r2SCAN with HSE06 band edges predicts that a vacant Sc site in SrSc2F8 [C2/m] (in the growth that favours it most) (remark: further charges may be stable) has a defect formation enthalpy with the Fermi energy at midgap of -0.64 eV. HSE06 predicts that hexagonal elpasolite Cs2NaAlF6(10-11) surface [R-3m] (outermost layer 0.5 F (out of 3 F), subsurface F, from the bulk band edges) has an ionization energy of 8.79 eV.